First-principles data

LuCo<sub>2</sub>Si<sub>2</sub> in I4/mmm was studied in DFT (r2SCAN), where its shear modulus μ equals 111 GPa and its modulus of elasticity equals 272 GPa.